Q: What does r²SCAN give for Bi10Mo3O24 in C2?
A: The refractive index for light polarized at θ = 1° from z and φ = 180° from x is 2.243, the refractive index for polarisation parallel to the b-axis is 2.262 and the refractive index for light polarized at θ = 89° from z and φ = 0° from x is 2.296.

Task: estimate the r²SCAN result for TaTeO5 in P1.
Answer: refractive index for light polarized at θ = 71° from z and φ = −29° from x 2.138, refractive index for light polarized at θ = 29° from z and φ = 100° from x 2.276 and refractive index for light polarized at θ = 69° from z and φ = −127° from x 2.384

Task: estimate the r2SCAN and r2SCAN+rVV10 result for C5H4MgN2O5 in P2_1.
Answer: refractive index for polarisation parallel to the b-axis 1.500, refractive index for light polarized at θ = 17° from z and φ = 0° from x 1.663 and refractive index for light polarized at θ = 73° from z and φ = 180° from x 1.760

Q: What does r²SCAN give for benitoite-type barium zirconium trisilicate?
A: The ordinary refractive index is 1.687 and the refractive index for light polarized along the c axis is 1.696.
In the lab, it shows a refractive index of 1.679 (bazirite, at 589 nm, in the basal plane, natural mineral) and a refractive index of 1.685 (bazirite, at 589 nm, along c, synthetic).

Q: What does r²SCAN give for barium metaniobate in C222_1?
A: The n (E ∥ a) is 2.211, the refractive index for polarisation parallel to the b-axis is 2.256 and the refractive index for light polarized along the c axis is 2.158.

Task: estimate the r²SCAN result for ordered Sr0.5Ca0.5Se0.5S0.5 in R3m.
Answer: ordinary refractive index 2.169 and refractive index for light polarized along the c axis 2.167

Q: What does r²SCAN give for brownmillerite-type C2A?
A: The n (E ∥ a) is 1.797, the refractive index for polarisation parallel to the b-axis is 1.792 and the refractive index for light polarized along the c axis is 1.786.

Task: estimate the r²SCAN result for BaAg2GeS4 in I222.
Answer: n (E ∥ a) 2.509, refractive index for polarisation parallel to the b-axis 2.445 and refractive index for light polarized along the c axis 2.322

Q: What does r2SCAN and r2SCAN+rVV10 give for AsS2 in C2?
A: The refractive index for light polarized along z is 2.283, the refractive index for polarisation parallel to the b-axis is 2.723 and the n (E ∥ a) is 3.003.

Q: What does r²SCAN give for Sr2CdAs2 in Cmc2_1?
A: The n (E ∥ a) is 2.993, the refractive index for polarisation parallel to the b-axis is 2.970 and the refractive index for light polarized along the c axis is 2.949.

Q: What does r²SCAN give for Li2SrGeS4 in I-42m?
A: The ordinary refractive index is 2.134 and the refractive index for light polarized along the c axis is 2.124.

Q: What does r²SCAN give for CaSc2TiO6 in R3?
A: The ordinary refractive index is 2.145 and the refractive index for light polarized along the c axis is 2.070.

Task: estimate the r²SCAN result for Ga3SiCN3 in Pm.
Answer: refractive index for polarisation parallel to the b-axis 2.351, refractive index for light polarized at θ = 1° from z and φ = 0° from x 2.361 and refractive index for light polarized at θ = 89° from z and φ = 180° from x 2.397

Task: estimate the r²SCAN result for BiInSn2S5 in Cmc2_1.
Answer: n (E ∥ a) 3.470, refractive index for polarisation parallel to the b-axis 3.114 and refractive index for light polarized along the c axis 3.296

Task: estimate the r²SCAN result for BiGaTe in Pm.
Answer: refractive index for light polarized at θ = 75° from z and φ = 0° from x 2.960, refractive index for light polarized at θ = 15° from z and φ = 180° from x 3.054 and refractive index for polarisation parallel to the b-axis 3.464

Task: estimate the r²SCAN result for ordered Ba0.5Sr0.5Al2O4 in Imm2.
Answer: n (E ∥ a) 1.692, refractive index for polarisation parallel to the b-axis 1.704 and refractive index for light polarized along the c axis 1.687

Task: estimate the r²SCAN result for Bi4V2O11 in Cm.
Answer: refractive index for light polarized at θ = 54° from z and φ = 180° from x 2.322, refractive index for polarisation parallel to the b-axis 2.344 and refractive index for light polarized at θ = 36° from z and φ = 0° from x 2.390
Experimentally, Bi2VO5.5 (alloy) has a refractive index of 2.4 (film, at 532 nm).

Task: estimate the r2SCAN and r2SCAN+rVV10 result for ordered Mg0.5Cd0.5GeAs2 in I-4.
Answer: ordinary refractive index 3.386 and refractive index for light polarized along the c axis 3.477

Q: What does r²SCAN give for BaSn3S4 in Pm?
A: The refractive index for light polarized at θ = 19° from z and φ = 180° from x is 2.954, the refractive index for light polarized at θ = 71° from z and φ = 0° from x is 3.094 and the refractive index for polarisation parallel to the b-axis is 3.306.

Task: estimate the r²SCAN result for ZnGa2Se3S in P1.
Answer: refractive index for light polarized at θ = 74° from z and φ = −74° from x 2.520, refractive index for light polarized at θ = 89° from z and φ = 16° from x 2.528 and refractive index for light polarized at θ = 16° from z and φ = 108° from x 2.557

Task: estimate the r²SCAN result for Sr2BiGaS5 in Cmc2_1.
Answer: n (E ∥ a) 2.620, refractive index for polarisation parallel to the b-axis 2.473 and refractive index for light polarized along the c axis 2.404

Q: What does r²SCAN give for LaGeBO5 in P31?
A: The ordinary refractive index is 1.848 and the refractive index for light polarized along the c axis is 1.879.
When LaGeBO5 (phase not stated) is measured, the refractive index is 1.8012 (single crystal, at 1152.4 nm, in the basal plane, 296 K, undoped) and the refractive index is 1.8925 (single crystal, at 404.7 nm, along c, 296 K, undoped).

Q: What does r²SCAN give for HgBeTe2 in P-4m2?
A: The ordinary refractive index is 3.069 and the refractive index for light polarized along the c axis is 3.134.

Q: What does r²SCAN give for Sc2TiO5 in Cmc2_1?
A: The n (E ∥ a) is 2.103, the refractive index for polarisation parallel to the b-axis is 2.112 and the refractive index for light polarized along the c axis is 2.075.